Al2SiO5 [Cmcm]
functional: DFT (PBE)
remark: doubtful: it includes the strain energy of another functional's geometry
energy relative to the P$\bar{1}$ phase: 85.39 meV per atom

cubic AlCu [Pm$\bar{3}$m]
functional: EAM (force field)
energy relative to the P$\bar{1}$ phase: -53.23 meV per atom